DFT results

Br/Si(100)-(2×1) (two Br per dimer, one on each atom), one impact of a neutral 25 eV Ne atom, incident at 0° to the surface normal, trajectory 0.93 Å from Br (height 2.1 Å above the top) and 0.70 Å from a top-level Si, 0 K slab, snapshot at peak projectile force; r2SCAN (remark: not checked against measurements; one trajectory, not a mean); potential energy U, with U = 0 for the slab at rest and the projectile infinitely far away 12.54 eV
non-crystalline SiO$_2$ having 1.4 free OH groups per nm² of surface, one impact of a neutral 25 eV Kr atom, incident along the normal, aimed at a point 0.1 Å from the highest Si atom, on a line that passes 1.28 Å from O at the top and 1.96 Å from H 0.1 Å above the top, slab at 0 K, at the moment of the greatest force on the projectile; RPBE on r²SCAN geometries (remark: not checked against measurements; one trajectory, not a mean; a learned potential made the glass); potential energy U, with U = 0 for the slab at rest and the projectile infinitely far away 11.34 eV
hydroxylated monoclinic HfO$_2$(-111) with 2.3 terminal OH and 2.3 bridging OH per nm², after 4.6 exchanges per nm² of OH for F, one impact of a neutral 50 eV Ar atom, normal incidence at 0 K, aimed 0.1 Å off the highest Hf, the path missing an F 0.6 Å above the top by 1.88 Å and an Hf 0.4 Å below the top by 0.10 Å, when the force on the projectile is largest; PBEsol on r²SCAN geometries (remark: not checked against measurements; the pseudopotentials make the closest collision's repulsion too high; one trajectory, not a mean); potential energy U, with U = 0 for the slab at rest and the projectile infinitely far away 40.45 eV
reorganized amorphous Si$_3$N$_4$ network with fluorine and NH present, one impact of a neutral 50 eV Ar atom, incident at 75° from the normal, on a line that passes 1.95 Å from F 0.4 Å below the top and 1.99 Å from H 0.7 Å above the top, slab at 0 K, at the moment of the greatest force on the projectile; r²SCAN+rVV10 on r²SCAN geometries (remark: not checked against measurements; one trajectory, not a mean; a learned potential made the glass); potential energy U, with U = 0 for the slab at rest and the projectile infinitely far away 7.07 eV